According to r2SCAN+rVV10, Sn₃Bi₈ (space group #2) has a plasma frequency ω_p of 6.14 eV, a Fermi velocity v_F (rms) of 9.93 ×10⁵ m/s, an electrical resistivity times electron MFP of 14.0 ×10⁻¹⁶ Ω m², a plasma frequency along the direction where it is lowest of 5.49 eV, a max. plasma freq. of 6.80 eV and a resistivity–mean free path product along the best axis of 11.9 ×10⁻¹⁶ Ω m².